Calculated properties

According to r2SCAN+rVV10, C4H12Cl2FeO4 in P21/c has a √⟨u²⟩ per Cartesian component for Fe at 298 K of 0.127 Å, a √⟨u²⟩ per Cartesian component for H at 298 K of 0.211 Å, a √⟨u²⟩ per Cartesian component for C at 298 K of 0.153 Å, a √⟨u²⟩ per Cartesian component for O at 298 K of 0.155 Å and a √⟨u²⟩ per Cartesian component for Cl at 298 K of 0.148 Å.
At the HSE06 + spin-orbit coupling level, valence-band holes in aluminium phosphate in I4̄ (remark: The holes are so heavy that they may hop rather than move in bands, which the calculation assumes) shows a thermopower at 600 K for a doping level of 1e+18 cm⁻³ of 864 uV/K, a thermopower at 600 K for a doping level of 1e+19 cm⁻³ of 665 uV/K, a thermopower at 600 K for a doping level of 1e+20 cm⁻³ of 467 uV/K and a thermopower at 600 K for a doping level of 1e+21 cm⁻³ of 273 uV/K.
According to HSE06 + spin-orbit coupling, valence-band holes in LuGaO₃ in P6₃/mmc has a thermopower at 600 K for a doping level of 1e+18 cm⁻³ of 688 uV/K, a thermopower at 600 K for a doping level of 1e+19 cm⁻³ of 490 uV/K, a thermopower at 600 K for a doping level of 1e+20 cm⁻³ of 298 uV/K and a thermopower at 600 K for a doping level of 1e+21 cm⁻³ of 142 uV/K.
According to r2SCAN meta-GGA, Ba4AgAuO6 in Cmcm has a constant-volume specific heat (Cv, 298 K) of 0.278 J/(g K).
At the r2SCAN+rVV10 level, Li2B2O4(OH)4 in P21/c (at 300 K) shows a wavenumber below which vibrational modes carry 50% of the heat current of 73 cm-1 and a wavenumber below which vibrational modes carry 90% of the heat current of 141 cm-1.
At the r2SCAN meta-GGA level, Fe3Ge2 in R-3m shows a % change in a per 1% change in cell volume of 0.32 and a Δc/c (%) per 1% ΔV/V of 0.36.
At the r2SCAN+rVV10 level, NaLuCl₄ in Pbcn shows an rms vibrational amplitude of Cl in the a direction at 298 K of 0.164 Å, a root mean square displacement (RMSD) of Cl along the crystallographic b axis at 298 K of 0.156 Å and an rms thermal displacement of Cl atoms parallel to c at 298 K of 0.158 Å.
According to r2SCAN meta-GGA, UCo in I2₁3 has a N(EF) including spin-orbit coupling of 1.24 per eV per atom.
At the r2SCAN+U level, Ti₃V₅O₁₆ in Cm shows a total magnetic moment per atom of 0.21 μ_B/atom.
At the r2SCAN meta-GGA level, NiIr8 in I4/mmm shows a SC gap of 0.14 meV, a London penetration depth λL of 39 nm, a coherence length ξ of 460 nm, a renormalized Sommerfeld coefficient γ0(1 + λep) of 32 mJ/(K² mol of formula units), a total DOS at the Fermi level (both spins) of 1.03 per eV per atom and a ħω_p of 6.2 eV.
According to r2SCAN meta-GGA, MnFe₄SiB₂ in I4/mcm (at T = 600 K) has a Λ_median of heat-carrying phonons of 21 nm, a thermal-conductivity-weighted median phonon group velocity of 3.7 km s⁻¹ and a median lifetime of heat-carrying phonons of 6.0 ps.
According to r2SCAN+rVV10 and r2SCAN, Sr₃In₂As₄ in Pnnm has a Frohlich constant for electrons of 0.309, an Eb (electron polaron) of 6.9 meV, a polaron-renormalized electron effective mass of 0.092 mₑ, a Fröhlich coupling constant α for holes of 0.645, a hole polaron stabilization energy of 14 meV and an effective longitudinal optical phonon frequency of 22 meV.
At the r2SCAN+U+rVV10 level, MnGa₂Cl₈ in Pc shows a nearest-neighbour Ga–Cl distance of 2.11 Å and a nearest-neighbour Mn–Cl distance of 2.52 Å.
According to r2SCAN + spin-orbit coupling, valence-band holes in GaGeF₅ in Immm has a thermopower at 300 K for a doping level of 1e+18 cm⁻³ of 663 uV/K, a thermopower at 300 K for a doping level of 1e+19 cm⁻³ of 465 uV/K, a thermopower at 300 K for a doping level of 1e+20 cm⁻³ of 272 uV/K and a thermopower at 300 K for a doping level of 1e+21 cm⁻³ of 105 uV/K.
According to HSE06 + spin-orbit coupling, valence-band holes in RbAuO₂ in Cmcm has a thermopower at 300 K for a doping level of 1e+18 cm⁻³ of 722 uV/K, a thermopower at 300 K for a doping level of 1e+19 cm⁻³ of 524 uV/K, a thermopower at 300 K for a doping level of 1e+20 cm⁻³ of 326 uV/K and a thermopower at 300 K for a doping level of 1e+21 cm⁻³ of 136 uV/K.
At the r2SCAN meta-GGA level, scheelite scandium vanadate shows a √⟨u²⟩ per Cartesian component for Sc at 0 K of 0.043 Å, a √⟨u²⟩ per Cartesian component for V at 0 K of 0.038 Å and a √⟨u²⟩ per Cartesian component for O at 0 K of 0.057 Å.